Simulation summary

Compound	Space group	Case	Method	Remark	Result
isolated Cu adatom on strained Ta(110) (in-plane εxx = εyy = −3%)	-	-	transition-state theory on r2SCAN+rVV10	not checked against measurements	hopping rate per path in the easiest direction at 25 °C 9.2e+06 s⁻¹; hopping rate per path in the easiest direction at 100 °C 1e+08 s⁻¹; hopping rate per path in the easiest direction at 250 °C 1.5e+09 s⁻¹; hopping rate per path in the easiest direction at 400 °C 6.9e+09 s⁻¹
5-layer stack of WS2 in AbA CaC BcB CaC AbA stacking	-	sites lettered from the bottom, anions in capitals	r2SCAN+rVV10	not checked against measurements	conduction-band minimum (CBM) located 0.53 of the way from Γ to K, measured from the upper-surface vacuum level -4.128 eV; layer-projected weight of the conduction band minimum (CBM) on layer 1 from the bottom 6 %; layer-projected weight of the conduction band minimum (CBM) on layer 2 from the bottom 23 %; layer-projected weight of the conduction band minimum (CBM) on layer 3 from the bottom 43 %; layer-projected weight of the conduction band minimum (CBM) on layer 4 from the bottom 23 %; layer-projected weight of the conduction band minimum (CBM) on layer 5 from the bottom 6 %
CH3N(ads) → CH2N(ads) + H(ads) on Si-terminated Mo3Si(110)	-	-	r2SCAN+rVV10//rev-vdW-DF2	not checked against measurements	surface reaction energy ΔE, each adsorbate in its own cell 0.52 eV
gaseous Ni(CH3N(CH3)CH2CH(CH2)O)(dmap)	-	dmap: 1-dimethylamino-2-propoxide	PBE0-D3(BJ)//ωB97X-D3(BJ)	-	energy of the quartet relative to the doublet 8.2 kJ/mol
SiClOC(CH3)(CHC(CH3)(O)) adsorbed on Si-terminated NiSi2(111)	-	-	rev-vdW-DF2	-	smallest bond length between O of the adsorbate and Si of the surface 1.70 Å; smallest bond length between C of the adsorbate and Si of the surface 2.02 Å; smallest bond length between Si of the adsorbate and Ni of the surface 2.29 Å; shortest Si_ads–Si_surf distance 2.32 Å; maximum C–C bond distance in the adsorbate 1.53 Å; maximum C-O bond length within the adsorbate 1.45 Å
the gas-phase dissociative ionization e⁻ + TeH(SH) → TeH + SH⁺ + 2 e⁻	-	-	ωB97M-V//ωB97X-D3(BJ)	not checked against measurements	thermodynamic threshold energy at 0 K 12.47 eV
the aqueous cleavage of the Si-O bond of Si(OSiH3)3-OH (a cluster model of SiO2) by NH2OH (by its O)	-	3 further explicit waters, etchant at 1 mol/L, associative path	LC-ωPBE-D3(BJ)/SMD//B3LYP-D4	this method missed its lab check; the change with temperature is unreliable	lg(k/s⁻¹) per bond from Eyring theory at 80 °C and c(etchant) = 1 mol/L -1.1
Cu	Fm-3m	Ta-Cl complex formed by replacing two Cu atoms with one Ta and one Cl, 108-site supercell	r2SCAN meta-GGA	-	d(Ta–Cl) in the lowest-energy structure found 4.96 Å
beta-Si3N4	P6_3/m	iron substituting for silicon, net spin 5 μB at charge -1 and 4 μB at charge -2	r2SCAN meta-GGA	-	configuration coordinate displacement ΔQ for the -1/-2 transition 0.75 amu^½ Å; max. atomic displacement, -1/-2 0.07 Å
otherwise H-covered 4H-SiC(11-20)	-	band of the rock of SiH3 bonded to C (mixed with the motion of the slab's own bonds; the lower in wavenumber of 2 such; one mode per cell) at the reacting site after the step SiH4(g) → SiH3* + H* (at two bonded surface atoms (bare Si and bare C)), 1.1 nm² cell	r2SCAN+rVV10	not checked against measurements; the product may have lower forms; less sure, as it couples to atoms that were held	integrated IR absorption intensity per cell, polarised along the surface normal 0.9 km/mol
clean TiN(100) surface	-	MoO2Cl2 adsorbed, 1.16 nm² cell, gas at 10 Pa	transition-state theory on r2SCAN+rVV10	not checked against measurements	log10 of the equilibrium site occupancy (fraction of sites) by the intact molecule at 250 °C, neglecting reactions 0.0
Os monomer at an A step, the kind with square microfacets, on Os(0001)	-	-	transition-state theory on RPBE with r2SCAN+rVV10's prefactor	the same calculation in r2SCAN+rVV10 missed its lab check on barriers	edge-diffusion jump rate per path along the base of the step at 25 °C 4.4e-16 s⁻¹; edge-diffusion jump rate per path along the base of the step at 100 °C 2e-10 s⁻¹; edge-diffusion jump rate per path along the base of the step at 250 °C 0.00056 s⁻¹; edge-diffusion jump rate per path along the base of the step at 400 °C 2.1 s⁻¹
isolated Fe adatom on Mo(110)	-	-	transition-state theory on PBEsol with r2SCAN+rVV10's prefactor	the same calculation in r2SCAN+rVV10 missed its lab check on barriers	hopping rate per path in the easiest direction at 25 °C 28000 s⁻¹; hopping rate per path in the easiest direction at 100 °C 1.1e+06 s⁻¹; hopping rate per path in the easiest direction at 250 °C 6.5e+07 s⁻¹; hopping rate per path in the easiest direction at 400 °C 6.3e+08 s⁻¹
rutile cell of 8 TiO2 formula units in which tellurium replaces 4 of the titanium atoms	-	one quasi-random cell, stress-free, space group P1, the ideal rutile cell's axes a ≤ b	PBEsol on r2SCAN+rVV10 geometries	not checked against measurements; functionals give different forms of the rutile cell	mean Ti Born charge Z* parallel to a 5.39 e; site-averaged b-axis Born effective charge of titanium 5.16 e; ⟨Z*cc⟩ of Ti 6.00 e; mean Te Born charge Z* parallel to a 5.37 e; site-averaged b-axis Born effective charge of tellurium 5.52 e; ⟨Z*cc⟩ of Te 5.91 e
bare monoclinic ZrO2(-111)	-	F atom (bonded to Zr of the surface) of reacted XeF2 (split into Xe (on Zr) and 2 × F (on Zr)), coverage 0.75 per nm²	r2SCAN+rVV10	other products may be lower	distance from adsorbate F to the bonded surface Zr atom 1.91 Å; height above the topmost non-hydrogen atom of the adsorbate-free surface 1.5 Å
gas-phase reaction Li(guan) → Li + guan	-	guan: N,N'-diisopropyl-2-dimethylamidoguanidinato	CCSD(T)//PBE0-D3(BJ)	not checked against measurements; the program warned about an electronic state	bond dissociation energy at 298 K (as an enthalpy) 386.9 kJ mol⁻¹
isolated neutral Fe–Cd atom pair	-	lowest electronic state found, classical scattering by the repulsive part of the potential, Fe striking Cd at rest, by laboratory energy	scalar-relativistic r2SCAN	not checked against measurements	−(1/N)(dE/dx)_n at E = 150 eV 286 eV Å²; −(1/N)(dE/dx)_n at E = 449 eV 522 eV Å²; −(1/N)(dE/dx)_n at E = 1497 eV 939 eV Å²; −(1/N)(dE/dx)_n at E = 4490 eV 1520 eV Å²
fluorine interstitial (F_i) in a-In-Ga-Zn-O with In:Ga:Zn = 3:2:1	-	Fermi level at the conduction band minimum, against ½F2	HSE06 hybrid DFT	a learned potential made the glass; not checked against measurements	std. dev. of formation energy over sites, q = -1 0.27 eV
amorphous SiO2 with 4.1 Si-CH3 per nm²	-	band of the antisymmetric C-H stretch of CH3 bonded to Si (11 modes per cell), 1.5 nm² cell	r2SCAN+rVV10	such values missed their lab check in r2SCAN+rVV10; one small patch, and a learned potential made the glass	harmonic vibrational frequency of the band's lowest mode 3103 cm-1; ω_harm (highest mode of the band) 3180 cm-1; harmonic IR band position for out-of-plane polarization 3124 cm-1; ν̃_harm for in-plane polarised light 3136 cm-1
Si(100)-(2×1) with coadsorbed NH2 and H (one pair per dimer, all NH2 along one edge of the dimer row)	-	band of the scissor of NH2 bonded to Si (2 modes per cell) at the reacting site after the step N-H* + HfCl4 → N-HfCl3* + HCl, 1.2 nm² cell	r2SCAN+rVV10	not checked against measurements; this method's intensities are noisy on Si and Ge, and weak ones by twofold or more; the product may have lower forms	integrated IR absorption intensity per cell, polarised along the surface normal 23 km/mol
Ru(C2H5)(CO)(a) → Ru(C2H5)(a) + CO(a) on the ruthenium (0001) surface	-	-	harmonic transition-state theory on RPBE//rev-vdW-DF2	-	log₁₀ of the forward rate constant kf (s⁻¹) at 200 °C 10.5; log₁₀ of the forward rate constant kf (s⁻¹) at 300 °C 11.0; log₁₀ of the forward rate constant kf (s⁻¹) at 400 °C 11.3; log₁₀(k_−1/s⁻¹), reverse step, per site with θ = 1 for each reacting adsorbate, T = 300 °C 7.5
gas-phase dissociation Ru(EtCp)(CO)2⁺ (rearranged) → Ru(EtCp)(CO)⁺ + CO	-	-	ωB97M-V//ωB97X-D3(BJ)	not checked against measurements; far from the other functionals	dissociation energy (T = 0 K) 1.79 eV
the gas-phase dissociation BH2(PH3) → BH(PH3) + H	-	-	CCSD(T)//ωB97X-D3(BJ)	not checked against measurements	bond dissociation energy at 0 K 4.19 eV
clean TiSi2(001) with the C54 structure	-	HfCl4 adsorbed on a full inhibitor layer of butanethiol (bound by BuSH → C4H9S* + H*; 5.1 per nm²), 1.57 nm² cell	r2SCAN+rVV10	not checked against measurements; the slab has a lower form	molecular E_ads, negative for exothermic adsorption -0.40 eV
second intermediate in the aqueous oxidation of the Ge-S bond of GeH2(OH)-SGeH3 (a cluster model of GeS2) by Br2	-	3 further explicit waters, etchant at 1 mol/L, multistep oxidation; at this point: with the bond broken and a new group on the center	ωB97M-V/SMD//B3LYP-D4	-	net atomic charge of the germanium centre from intrinsic atomic orbitals 1.18 e; IAO atomic charge on the departing S atom -0.26 e
gas-phase reaction SeMe(SMe) → SeMe + SMe	-	-	ωB97M(2)//PBE0-D3(BJ)	not checked against measurements	bond dissociation energy at 298 K (as an enthalpy) 235.9 kJ mol⁻¹
bare GaAs(001)-c(4×4)α	-	reaction CBr4(g) → CBr3* + Br* (dissociative adsorption; CBr3 goes to the As atom and Br to the Ga atom) at the two atoms of one dimer (bare Ga and bare As), the dimer is the middle one of its block, 1.28 nm² cell	RPBE//r2SCAN+rVV10	r2SCAN+rVV10 missed its lab check on barriers	activation energy from the adsorbed state 0.04 eV; energy of the transition state above the separated reactants 0.23 eV; reverse barrier 1.04 eV; overall activation energy, largest rise from any state to a later one 0.23 eV
Ru lattice-matched in-plane to an Ni(110) substrate	-	1 monolayer	r2SCAN+rVV10	-	electron work function 4.67 eV; shortest interfacial bond length to substrate Ni 2.47 Å; Bader charge q per atom, first atomic layer -0.04 e; top-layer spin magnetic moment per atom (Hirshfeld, absolute value) 1.08 μ_B; d-band center (εd) of the topmost layer relative to EF -1.64 eV
clean Si(001)-2×1	-	reaction P (adatom) + Si (top layer) → P (top layer) + Si (adatom) (an adatom's exchange into the top layer), 2.36 nm² cell	r2SCAN+rVV10	not checked against measurements; a bare dimer is flat rather than buckled in some state; the path was followed in a higher electronic state	ΔrE 0.44 eV
rocksalt MgO/BeO (111) superlattice	-	3 and 1 cation planes in turn, stress-free, space group C2/m, pseudocubic axes a ≤ b ≤ c, single domain at 0 K and fixed strain	DFT (PBEsol)	not checked against measurements; the rock-salt cell is probably only metastable; r2SCAN+rVV10 misses the rise in permittivity seen in real (Be,Mg)O films	relative permittivity perpendicular to the layers, evaluated between ±1 MV/cm 11.4; change in cross-plane polarization from 0 to 1 MV/cm 0.92 μC/cm²; stored energy density at an out-of-plane field of 1 MV/cm 0.46 J/cm³
h-BN-like Al0.67Sc0.33N with 18.8% Ge and 6.25% compensating vacancies on the cation sublattice, constrained to be planar	-	stress-free, one quasi-random Al20Sc16Ge9N48 cell	r2SCAN meta-GGA	not checked against measurements	unit-cell dimension a 3.446 Å; c-axis lattice constant 4.350 Å
B/P co-doped amorphous silica (3 B and 2 P per 14 Si, Si28B6P4O75 supercell)	-	reaction P=O + HF → P(F)-OH of one molecule with one P=O bond, at one 1.45 Å bond picked for a low transition state, with the attacked P bonded to 4 O, and the double bond's O to 1 P	transition-state theory on r2SCAN+rVV10	not checked against measurements; the glass is a bond-switching model; other bonds change too; the highest of 2 saddles; rough, as the saddle's unstable mode wasn't resolved; a higher saddle may lie on the way; no tunnelling or back reaction	log10 of the pre-exponential factor in s⁻¹ at 25 °C, including the zero-point contribution 12.0; log10 of the rate constant in s⁻¹ from the pre-reaction complex at 400 °C 6.5; log10 of the number of reactions per bond per second at 400 °C when equilibrated with the gas at 1 bar 3.8; log10 of the pre-exponential factor in s⁻¹ at 400 °C, including the zero-point contribution 12.3; log10 of the rate constant in s⁻¹ from the pre-reaction complex at 900 °C 9.1; log10 of the number of reactions per bond per second at 900 °C when equilibrated with the gas at 1 bar 4.4